Simulation summary

PBEsol run on CoNiSi₄ (C2/m, no. 12), uniaxial strain ε = +1.5% along [001] finished: density of states within about 0.4 eV of the Fermi energy = 0.201 states/eV per atom
r2SCAN run on TiTaNbRu3 (Amm2) finished: density of states within about 0.2 eV of the Fermi energy = 0.717 states/eV per atom